Simulation summary

* α-quartz SiO2, interstitial K paired with an Al atom occupying a Si lattice site, charge +1, spin 1/2, about C1 symmetry, nucleus: K with 8 O at 2.42 to 3.09 Å, part of the defect, 3.24 Å from the atom with the most spin: PBEsol on HSE06 geometries (remark: HSE06, which gave the structure, may spread the hole too far; the isotropic part lacks core polarization) ³⁹K isotropic hyperfine coupling constant A_iso -0.28 MHz, anisotropic ³⁹K hyperfine constant b (A∥ = a + 2b) 0.05 MHz